compound  system  theory  result
2H-AlN  calcium–vacancy complex (Ca(Al)–V(N)), q = +1, S = 1/2, approximate Cs symmetry  DD-PBE0 on HSE06 geometries  total spin-up minus spin-down population of the Al atoms 0.58 electrons; total spin-up minus spin-down population of the Ca atoms 0.16 electrons; total spin-up minus spin-down population of the N atoms 0.26 electrons
α-Al₂O₃  magnesium–nitrogen complex (Mg(Al)–N(O)), defect charge +1, electron spin 1/2, point symmetry ~C1  PBEsol on HSE06 geometries  total spin-up minus spin-down population of the Al atoms 0.02 electrons; total spin-up minus spin-down population of the Mg atoms 0.01 electrons; total spin-up minus spin-down population of the N atoms 0.65 electrons; total spin-up minus spin-down population of the O atoms 0.32 electrons